We ran PBE0-D3(BJ)//ωB97X-D3(BJ) on the product-side complex on the gas-phase ligand-exchange pathway from InHF2 + BH3 to InH2F + BH2F (calculated as a singlet) (remark: not checked against measurements) and found that its ΔH_298 with respect to the isolated reactants is -205.5 kJ mol⁻¹.
When the product complex of the gas-phase protolysis Sc(N(CH3)2)3 + HBr → Sc(N(CH3)2)2Br + HN(CH3)2 (singlet) is calculated with ωB97M-V//ωB97X-D3(BJ) (remark: not checked against measurements), the ΔH_298 with respect to the isolated reactants is -268.5 kJ mol⁻¹.
We ran PBE0-D3(BJ)//ωB97X-D3(BJ) on the product complex of the gas-phase ligand exchange WHCl5 + AlH3 → WH2Cl4 + AlH2Cl (singlet) (remark: not checked against measurements) and found that its ΔH_298 with respect to the isolated reactants is -213.6 kJ mol⁻¹.
We ran r2SCAN-D4//ωB97X-D3(BJ) on the product-side complex on the gas-phase ligand-exchange pathway from Ru(CH3)2Cl2 + Al(CH3)3 to Ru(CH3)3Cl + Al(CH3)2Cl (multiplicity = 3) (remark: not checked against measurements) and found that its ΔH_298 with respect to the isolated reactants is -153.2 kJ mol⁻¹.
When an intermediate of the gas-phase ligand exchange HfI4 + Ga(CH3)3 → Hf(CH3)I3 + Ga(CH3)2I (singlet, with both the old and the new bonds, off the path) is calculated with r2SCAN-D4//ωB97X-D3(BJ) (remark: not checked against measurements), the ΔH_298 with respect to the isolated reactants is -30.6 kJ mol⁻¹.
When the gas-phase GeCl2(CH3)2···Al(CH3)3 adduct formed prior to ligand exchange to GeCl(CH3)3 and Al(CH3)2Cl (calculated as a singlet) is calculated with ωB97M-V//ωB97X-D3(BJ) (remark: not checked against measurements), the ΔH_298 with respect to the isolated reactants is -37.2 kJ mol⁻¹.
When the prereaction complex for gas-phase formation of Ta(NH2)3I2 and HI from Ta(NH2)2I3 and NH3 by protonolysis (calculated as a singlet) is calculated with PW6B95-D3(BJ)//ωB97X-D3(BJ) (remark: not checked against measurements), the ΔH_298 with respect to the isolated reactants is -103.4 kJ mol⁻¹.
We ran ωB97M-V//ωB97X-D3(BJ) on the product-side complex on the gas-phase ligand-exchange pathway from PtH3F3 + AlH3 to PtH4F2 + AlH2F (multiplicity = 3) (remark: not checked against measurements; a species has a lower, rearranged form; strong spin-orbit coupling is left out) and found that its ΔH_298 with respect to the isolated reactants is -667.4 kJ mol⁻¹.
We ran r2SCAN-D4//ωB97X-D3(BJ) on an intermediate in the gas-phase ligand-exchange reaction TaCl5 + In(CH3)3 → Ta(CH3)Cl4 + In(CH3)2Cl (singlet, not on the pathway, new bonds present alongside those to be cleaved) (remark: not checked against measurements) and found that its ΔH_298 with respect to the isolated reactants is -64.4 kJ mol⁻¹.
When the product complex of the gas-phase ligand exchange PtH(MeCp)(CH3)2 + AlH3 → PtH2(MeCp)(CH3) + AlH2(CH3) (calculated as a singlet) is calculated with PBE0-D3(BJ)//ωB97X-D3(BJ) (remark: not checked against measurements), the ΔH_298 with respect to the isolated reactants is -124.0 kJ mol⁻¹.
We ran PW6B95-D3(BJ)//ωB97X-D3(BJ) on the pre-reaction complex for the gas-phase abstraction reaction AlH(CH3)2 + F → Al(CH3)2 + HF (spin-1/2 state) (remark: not checked against measurements) and found that its ΔH_298 with respect to the isolated reactants is -350.0 kJ mol⁻¹.
When the pre-reaction complex for the gas-phase abstraction reaction W(CH3)6 + Cl → W(CH2)(CH3)5 + HCl (spin-1/2 state) is calculated with PBE0-D3(BJ)//ωB97X-D3(BJ) (remark: not checked against measurements), the ΔH_298 with respect to the isolated reactants is -54.9 kJ mol⁻¹.
When the reactant complex of the gas-phase ligand exchange SnCl2 + Si(CH3)3(N(CH3)2) → Sn(N(CH3)2)Cl + SiCl(CH3)3 (calculated as a singlet) is calculated with r2SCAN-D4//ωB97X-D3(BJ) (remark: not checked against measurements), the ΔH_298 with respect to the isolated reactants is -96.2 kJ mol⁻¹.
When the entrance complex for the WCl4 + GeH3Cl abstraction channel of the gas-phase WCl5 + GeH3 reaction (multiplicity = 3) is calculated with r2SCAN-D4//ωB97X-D3(BJ) (remark: not checked against measurements; strong spin-orbit coupling is left out), the ΔH_298 with respect to the isolated reactants is -19.9 kJ mol⁻¹.
We ran PW6B95-D3(BJ)//ωB97X-D3(BJ) on an intermediate in the homogeneous gas-phase conversion of W(NH2)3Cl3 and NH3 into W(NH2)4Cl2 and HCl via protolysis (multiplicity = 1, with the newly formed W-N bond, the pre-existing H-N bond and no other reacting bond) (remark: not checked against measurements) and found that its ΔH_298 with respect to the isolated reactants is -23.5 kJ mol⁻¹.
We ran PBE0-D3(BJ)//ωB97X-D3(BJ) on the product-side complex on the gas-phase ligand-exchange pathway from WF6 + Ga(CH3)3 to W(CH3)F5 + Ga(CH3)2F (calculated as a singlet) (remark: not checked against measurements) and found that its ΔH_298 with respect to the isolated reactants is -59.2 kJ mol⁻¹.
We ran r2SCAN-D4//ωB97X-D3(BJ) on an intermediate of the gas-phase abstraction WO2Cl2 + GeH3 → WO2Cl + GeH3Cl (doublet, with both the old and the new bonds, off the path) (remark: not checked against measurements; strong spin-orbit coupling is left out) and found that its ΔH_298 with respect to the isolated reactants is -1.1 kJ mol⁻¹.
When the product complex of the gas-phase reaction Si(CH3)2(N(CH3)2)2 + Si(OH)3(Si(OH)3) → Si(CH3)2(N(CH3)2)(Si(OH)3) + Si(OH)3(N(CH3)2) (singlet; second reactant: a molecular model of an oxygen vacancy, which is an Si-Si bond; surface modeled: silica) is calculated with ωB97M-V//ωB97X-D3(BJ) (remark: not checked against measurements), the ΔH_298 with respect to the isolated reactants is -85.3 kJ mol⁻¹.
We ran PBE0-D3(BJ)//ωB97X-D3(BJ) on the gas-phase Al(CH3)2Cl···SiH2I2 adduct formed prior to ligand exchange to Al(CH3)2I and SiH2ClI (calculated as a singlet) (remark: not checked against measurements) and found that its ΔH_298 with respect to the isolated reactants is -35.6 kJ mol⁻¹.
When the reactant complex of the gas-phase reaction CoCp(CO)2 + Si(OCH3)(OSiH3)3 → Co(CH3O)(CO)2 + Si(OSiH3)3(cyclo[CHCHCHCHCH]) (singlet; second reactant: a molecular model of a methoxy group; surface modeled: silica) is calculated with r2SCAN-D4//ωB97X-D3(BJ) (remark: not checked against measurements), the ΔH_298 with respect to the isolated reactants is -23.1 kJ mol⁻¹.
We ran r2SCAN-D4//ωB97X-D3(BJ) on the product-side complex on the gas-phase ligand-exchange pathway from HfH3F + SiH4 to HfH4 + SiH3F (calculated as a singlet) (remark: not checked against measurements) and found that its ΔH_298 with respect to the isolated reactants is 69.0 kJ mol⁻¹.
We ran ωB97M-V//ωB97X-D3(BJ) on the pre-reaction complex of the gas-phase insertion SiCl(CH3)3 + GeH2 → CH3GeH2SiCl(CH3)CH3 (calculated as a singlet) (remark: not checked against measurements) and found that its ΔH_298 with respect to the isolated reactants is -41.4 kJ mol⁻¹.
We ran r2SCAN-D4//ωB97X-D3(BJ) on the product complex of the gas-phase abstraction Cu(P(CH3)3)Cp + O → Cu(P(CH2)(CH3)2)Cp + OH (triplet) (remark: not checked against measurements) and found that its ΔH_298 with respect to the isolated reactants is -211.0 kJ mol⁻¹.
When the gas-phase reactant complex of WO2Cl2 + (CH3)2NNH2 -> WO2(CH3N(CH3)NH)Cl + HCl (protolysis) (calculated as a singlet) is calculated with PBE0-D3(BJ)//ωB97X-D3(BJ) (remark: not checked against measurements), the ΔH_298 with respect to the isolated reactants is -96.7 kJ mol⁻¹.
When the reactant complex of the gas-phase protolysis Rh(NH2)Cl2 + NH3 → Rh(NH2)2Cl + HCl (triplet) is calculated with PW6B95-D3(BJ)//ωB97X-D3(BJ) (remark: not checked against measurements), the ΔH_298 with respect to the isolated reactants is -149.2 kJ mol⁻¹.
When the reactant complex of the gas-phase ligand exchange Rh(EtCp)(CO)2 + Al(CH3)3 → Rh(CH3)(CO)2 + Al(EtCp)(CH3)2 (calculated as a singlet) is calculated with r2SCAN-D4//ωB97X-D3(BJ) (remark: not checked against measurements), the ΔH_298 with respect to the isolated reactants is -54.5 kJ mol⁻¹.
We ran PW6B95-D3(BJ)//ωB97X-D3(BJ) on the reactant complex of the gas-phase protolysis Ni(tmeda)Cl2 + H2O2 → Ni(tmeda)(OOH)Cl + HCl (triplet; tmeda: tetramethylethylenediamine) (remark: not checked against measurements) and found that its ΔH_298 with respect to the isolated reactants is -69.9 kJ mol⁻¹.
When the prereaction complex for gas-phase formation of Ti(OH)2Cl2 and HCl from Ti(OH)Cl3 and H2O by protonolysis (calculated as a singlet) is calculated with PW6B95-D3(BJ)//ωB97X-D3(BJ) (remark: not checked against measurements), the ΔH_298 with respect to the isolated reactants is -32.3 kJ mol⁻¹.
We ran ωB97M-V//ωB97X-D3(BJ) on the product complex of the gas-phase silylation Ti(CH3CH(CH3)O)4 + SiH4 → Ti(CH3CH(CH3)O)3(SiH3) + CH3CH(CH3)OH (singlet) (remark: not checked against measurements) and found that its ΔH_298 with respect to the isolated reactants is 95.7 kJ mol⁻¹.
We ran r2SCAN-D4//ωB97X-D3(BJ) on the gas-phase NbI5···Al(C2H5)3 adduct formed prior to ligand exchange to Nb(C2H5)I4 and Al(C2H5)2I (calculated as a singlet) (remark: not checked against measurements) and found that its ΔH_298 with respect to the isolated reactants is -29.7 kJ mol⁻¹.
When the reactant complex of the gas-phase ligand exchange PtH2(MeCp)(CH3) + BH3 → PtH3(MeCp) + BH2CH3 (calculated as a singlet) is calculated with PW6B95-D3(BJ)//ωB97X-D3(BJ) (remark: not checked against measurements), the ΔH_298 with respect to the isolated reactants is -46.1 kJ mol⁻¹.
When the product complex of the gas-phase ligand exchange Cu(dmap)2 + SiH2I2 → Cu(dmap)I + SiH2IOCH(CH2N(CH3)2)(CH3) (doublet; dmap: 1-dimethylamino-2-propoxide) is calculated with PBE0-D3(BJ)//ωB97X-D3(BJ) (remark: not checked against measurements), the ΔH_298 with respect to the isolated reactants is -153.6 kJ mol⁻¹.